Simulation summary

amorphous gallium-zinc oxide (1:1 Ga:Zn), Zn atom (bonded to 4 O at 1.92 to 2.13 Å), sample 6, generated by quenching, no defect introduced by HSE06 on r2SCAN geometries (remark: such values missed their lab check; a learned potential made the glass) => electric quadrupole interaction constant C_Q(⁶⁷Zn) 32.2 MHz
amorphous indium-gallium oxide (1:5 In:Ga), O atom (bonded to 1 In and 2 Ga; 3.89 Å from the defect) at an O vacancy (charge 0; the missing O was bonded to 1 In and 2 Ga; nearest metals Ga at 1.5 Å, In at 1.8 Å, Ga at 2.3 Å, Ga at 3.2 Å and Ga at 3.4 Å) by DFT (r2SCAN) (remark: not checked against measurements; a learned potential made the glass; with the core hole its sign may differ) => initial-state ΔBE(O 1s) vs. the O mean in the defect-free film -0.46 eV, initial-state oxygen 1s core-electron binding energy minus that of the same atom without the defect -0.18 eV
wurtzite AlN with 2.08% of the anions replaced by P, stress-free Al<sub>48</sub>PN<sub>47</sub> supercell, coherent polarization reversal via the layered hexagonal structure by DFT (LDA) (remark: not checked against measurements) => activation barrier for ferroelectric switching 211.3 meV per formula unit, ΔE(reversed − initial), same dopant site occupancy 0.0 meV per formula unit, spontaneous polarization P<sub>s</sub> (half the switched charge along c) 134.5 μC/cm2
cassiterite (SnO<sub>2</sub>), Ti-for-Sn substitution (Ti<sub>Sn</sub>), spin magnetic moments of 1 and 0 μB in charge states +1 and 0, respectively by HSE06 + one-dimensional multiphonon theory (remark: from an extrapolated curve; such values missed their lab check badly, and real capture can be far faster) => direct non-radiative multiphonon capture cross-section for holes at 300 K, defect initially in charge state 0 1.7e-16 cm², direct non-radiative multiphonon capture cross-section for holes at 150 K, defect initially in charge state 0 9.6e-18 cm², direct non-radiative multiphonon capture cross-section for holes at 450 K, defect initially in charge state 0 6.2e-16 cm², hole capture coefficient C<sub>p</sub> at 300 K by direct multiphonon capture, initial charge state 0 1.7e-09 cm³/s, E<sub>a</sub> of the hole-capture cross-section σ<sub>p</sub>(T) around 300 K (initial charge state q = 0) 0.10 eV
amorphous In-Ga-Zn-O (In:Ga:Zn = 5:1:6), O atom (bonded to 1 In and 3 Zn; 3.01 Å from the defect) at interstitial H (charge -1; as H on metal; nearest metals Zn at 1.7 Å, In at 1.9 Å, Zn at 2.2 Å, Zn at 3.3 Å and Zn at 3.3 Å) by DFT (r2SCAN) (remark: such values missed their lab check; a learned potential made the glass; usually not the lowest form at this charge) => ¹⁷O quadrupolar coupling constant C_Q -1.11 MHz, quadrupole asymmetry parameter η 0.89
Si, complex formed by substitutional N and substitutional S (N<sub>Si</sub>–S<sub>Si</sub>), charge 0, spin 1/2, about C3v symmetry, nucleus: Si with 4 Si at 2.35 to 2.36 Å, 3.84 Å from the atom with the most spin, mean of 3 alike by hybrid DFT (HSE06) (remark: the cell is far too small for this state; sensitive to the k-mesh; the isotropic part lacks core polarization) => ²⁹Si principal hyperfine coupling constant (smallest in magnitude) -12.1 MHz, median-magnitude eigenvalue of A(²⁹Si) -12.2 MHz, silicon-29 hyperfine interaction along the principal axis of strongest coupling -13.6 MHz
wurtzite GaN [P63mc], O on N's site next to a vacancy of Ga, net spin 1 μB at charge +1 and 2 μB at charge 0 by DD-r2SCAN (remark: the spin is unsure; may be a broken-symmetry spin state) => offset ΔQ of the potential energy curve minima for charge states +1 and 0 1.89 amu^½ Å, largest atomic displacement between the +1 and 0 charge states 0.18 Å
reaction Ru(CH2CHCHCH2)(PhEt)* + O* → Ru(CH2CHCHCH)(PhEt)* + OH* on Ru(10-15) precovered with 5.9 O per nm², 1.69 nm² cell, PhEt: ethylbenzene by optB88-vdW//rev-vdW-DF2 (remark: the same calculation in rev-vdW-DF2 missed its lab check on clean surfaces' barriers; the layer rearranges into a higher form than its reference, and a lower one may exist; the search may have missed a lower arrangement of the layer) => ΔE‡ from the separately adsorbed reactants 1.28 eV
beta-Ga<sub>2</sub>O<sub>3</sub> [#12], complex formed by a C-for-O substitution and a Li-for-Ga substitution (C<sub>O</sub>–Li<sub>Ga</sub>), charge state +1, S = 1/2, at the Ga site coordinated by 6 O (average distance 2.00 Å) and the O site coordinated by 4 Ga (average distance 2.01 Å), approximately Cs symmetry by r2SCAN on HSE06 geometries (remark: this charge is never the stable one) => total net spin on carbon atoms 0.60 electrons, total net spin on gallium atoms 0.09 electrons, total net spin on lithium atoms 0.05 electrons, total net spin on oxygen atoms 0.26 electrons
atomic Cl adsorbed on Ni/Si-terminated NiSi(111) precovered with 1.9 Me-amd per nm², 1.54 nm² cell, Me-amd: N,N'-dimethylacetamidinate by optB88-vdW//rev-vdW-DF2 (remark: the same calculation in rev-vdW-DF2 missed its lab check on clean surfaces; the layer rearranges into a higher form than its reference, and a lower one may exist; the search may have missed a lower arrangement of the layer; the clean surface's cell may differ in width) => ΔE<sub>ads</sub> relative to the clean surface (positive = weaker adsorption) 0.13 eV
amorphous In-Ga-Zn-O (In:Ga:Zn = 3:2:1), O atom (neighbours Ga at 1.93 Å (which has 4 O), In at 2.04 Å (4 O), In at 2.20 Å (5 O), In at 2.50 Å (5 O); 2.03 Å from the defect) at an O vacancy (charge +2; the missing O was bonded to 1 In, 1 Ga and 1 Zn; nearest metals Ga at 2.1 Å, Zn at 2.1 Å, In at 2.2 Å, Ga at 3.1 Å and Ga at 3.3 Å) by r2SCAN ΔSCF (remark: not checked against measurements; a learned potential made the glass; without the cell's charged background, about 0.2 eV higher per unit of positive charge) => O 1s core-level binding energy shift relative to the O average in the defect-free film 1.03 eV
bixbyite In<sub>2</sub>O<sub>3</sub> exposing an adsorbate-free (111) plane, F atom (bonded to C; one of 6 alike) of intact adsorbed hexafluoroacetylacetone (enol), adsorbed at an areal density of 0.56/nm² by HSE06 ΔSCF on r2SCAN+rVV10 geometries (remark: its lab check passed, but had no case like this) => F 1s binding energy (referenced to the vacuum level of the adsorbate-free surface, calibrated to one measured line) 692.86 eV
wurtzite AlN [P63mc], Si on Al's site next to Ti on Al's site, charge -1, C1 symmetry, local vibrational mode: the only one, mainly a stretch of N-Si by RPBE at r2SCAN's lattice => mode frequency (harmonic) 949 cm⁻¹
rutile GeO<sub>2</sub>, complex formed by a Ga-for-Ge substitution and a Si-for-Ge substitution (Ga<sub>Ge</sub>–Si<sub>Ge</sub>), lowest-energy configuration for each charge state by hybrid DFT (HSE06) (remark: the supercell may bias an open shell's anisotropy; not checked against measurements) => sensitivity of the defect formation energy to biaxial tensile strain in the (001) plane, charge state +1, electron chemical potential at the VBM -25 meV/%, rate of change of formation energy with axial tensile strain, stress applied along [100] only, charge +1, electron chemical potential at the valence band maximum -7 meV/%
interstitial H near the interface of pseudomorphic Ge on Si(001), 6.8 Å into the Si from interface 1, bonded to 2 Si at charge +1, bonded to 1 Si at charge -1, Fermi level at the VBM of Ge, against H2 molecules by hybrid DFT (HSE06) (remark: one site in one model; not checked against measurements) => defect formation energy in charge state +1 1.84 eV, defect formation energy in charge state 0 1.81 eV, defect formation energy in charge state -1 1.46 eV
GaAs, complex formed by a Ga antisite on the As site and an As-site vacancy (Ga<sub>As</sub>–V<sub>As</sub>), charge +2, spin 1/2, about Cs symmetry, nucleus: As with 4 Ga at 2.44 to 2.47 Å, 3.99 Å from the atom with the most spin, mean of 2 alike by DD-PBE0 on HSE06 geometries (remark: probably depends on the cell's size; the isotropic part lacks core polarization) => A<sub>iso</sub>(⁷⁵As) 36.1 MHz, ⁷⁵As dipolar hyperfine coupling A<sub>dip</sub> (A∥ = A<sub>iso</sub> + 2A_dip) 25.4 MHz
interstitially incorporated Pd in amorphous Hf<sub>41</sub>Si<sub>11</sub>N<sub>48</sub>, initially placed in the largest voids and relaxed, averaged over sites by RPBE on r2SCAN geometries (remark: the same calculation in r2SCAN missed its lab check; a learned potential made the glass; single hops understate the barrier to diffusion) => energy barrier of the most facile single hop 1.34 eV, transition-state solution energy for the easiest hop, relative to bulk palladium 0.98 eV
unsupported ML h-BN, one impact of a neutral 5 eV Cl atom, at normal incidence, aimed 0.1 Å from the highest B, flight line 0.10 Å from B and 1.38 Å from N, both in the top level, 0 K slab, depth below the top host atom, with heights above it negative by r2SCAN molecular dynamics (remark: one trajectory, not a mean) => projectile–nearest-atom separation at 118.5 fs 3.35 Å
one fluorine atom introduced into the amorphous Ta<sub>75</sub>Si<sub>25</sub> structure, average over simulation cells, zero-point energy not included by RPBE on rescaled r2SCAN geometries (remark: not checked against measurements; a most stable site has a host atom moved to another place, and a lower one may have been missed; for H in metallic glasses such barriers are mostly above the measured ones; a learned potential made the glass) => activation energy for diffusion 1.46 eV
reactant complex of the gas-phase insertion MoCp2Cl2 + SiH2 → Mo(SiH2Cl)Cp2Cl, multiplicity = 1 by ωB97M-V//ωB97X-D3(BJ) (remark: not checked against measurements) => ΔH_298 with respect to the isolated reactants -103.2 kJ mol⁻¹
sapphire (Al<sub>2</sub>O<sub>3</sub>), complex formed by a Ge-for-Al substitution and a Zr-for-Al substitution (Ge<sub>Al</sub>–Zr<sub>Al</sub>), charge +1, spin 1/2, about C3 symmetry, nucleus: Zr with 6 O at 2.04 to 2.08 Å, part of the defect, 2.74 Å from the atom with the most spin by hybrid DFT (HSE06) (remark: this charge is never the stable one; the isotropic part is numerically unsure by about 3 MHz; the isotropic part lacks core polarization) => ⁹¹Zr isotropic hyperfine coupling constant 12.7 MHz
parallel bilayer of CdI2-type ZnBr2 on SnSe2 midway between AbC AbC and AbC BcA stacking, anion positions in capital letters, lowest plane first, strained to remove the lattice mismatch by DFT (LDA) (remark: not checked against measurements) => ΔE relative to AbC AbC stacking 17.75 meV per unit cell, vertical separation between the closest atomic planes of neighboring layers 3.205 Å, potential step (top vacuum minus bottom vacuum) 116.0 mV
PtAl<sub>2</sub> [#225], oxygen trapped by the aluminum vacancy, O with 3 Al neighbors, one Pt vacates its site to form the antisite Pt_Al by r2SCAN+rVV10 on rescaled r2SCAN geometries (remark: not checked against measurements; the lowest interstitial has a host atom off its site, which may take a high barrier to reach; in the undisturbed crystal it would dissolve less, bind to vacancies more strongly and perhaps move faster) => binding energy of interstitial oxygen to the vacancy excluding ZPE (positive for attraction) 0.34 eV, E<sub>b</sub>(O–vacancy) for interstitial O (positive = bound, incl. r²SCAN ZPE) 0.34 eV
amorphous In-Ga-Zn oxide (In:Ga:Zn = 1:1:2), Zn atom (bonded to 4 O; 3.42 Å from the defect) at interstitial H (charge +1; as a hydroxyl; nearest metals Zn at 2.4 Å, Zn at 2.4 Å, Zn at 2.5 Å, In at 2.7 Å and Zn at 2.8 Å) by DFT (r2SCAN) (remark: not checked against measurements; a learned potential made the glass; includes a lasting rearrangement of the glass; without the cell's charged background, about 0.2 eV higher per unit of positive charge; with the core hole its sign may differ) => initial-state ΔBE(Zn 1s) vs. the Zn mean in the defect-free film 0.27 eV, initial-state zinc 1s core-electron binding energy minus that of the same atom without the defect -0.06 eV